Calculated properties

polar Pca2₁ phase of Hf<sub>0.5</sub>Zr<sub>0.5</sub>O<sub>2</sub> with 6.25 cat.% Y and compensating vacancies on 1.56% of O sites, on a (111) polar-phase template at -3% epitaxial strain, in its own energetically favored orientation, one Hf<sub>15</sub>Zr<sub>15</sub>Y<sub>2</sub>O<sub>63</sub> quasirandom configuration | HSE06 on r2SCAN+rVV10 geometries (remark: not checked against measurements) | energy relative to the polar orthorhombic Pca2_1 film -1.1 meV per formula unit